Calculated properties

chalcopyrite zinc silicon phosphide (space group I-42d, tetragonal), (110) surface plane, film 17.2 angstroms in thickness; HSE06@PBE; electron affinity 4.4 eV
SnSrP (space group P4/nmm, tetragonal); optB88-vdW; density of states within about 0.4 eV of the Fermi level 0.275 states/eV per atom